fluorinated (-111) facet of m-HfO2 (θ_F = 18.3 nm⁻²), surface Hf atom (bonded to 4 F and 4 O; 2.3 Å below the adsorbate-free surface's top heavy atom) beside intact adsorbed H2O2, adsorbate coverage of 0.76 per nm²; HSE06 ΔSCF on r2SCAN+rVV10 geometries (remark: its lab check passed, but had no case like this; the surface is metastable, as it has a lower form; its calibration, in a metal, may not carry over; a bond of the surface opens; less sure for a transition metal in a compound); Hf 4f7/2 core-level binding energy (CLBE, from the surface's pre-adsorption vacuum level, aligned to one measured peak): 25.03 eV